Computed values

| crystal | case | functional | ground-state q_Bader(Hf) [e] | final-state Bader charge of Hf, including the core-hole charge [e] | initial-state Hf 4f7/2 CLS range over like atoms (max − min) [eV] |
|---|---|---|---|---|---|
| bare monoclinic HfO2(-111) | surface Hf atom (bonded to 6 O, and to N of the adsorbate; 1.0 Å below the adsorbate-free surface's top heavy atom; one of 2 alike) beside intact adsorbed SiH(NMe2)3, coverage 0.76 per nm² | r2SCAN on r2SCAN+rVV10 geometries | 2.64 | 2.76 | 0.17 |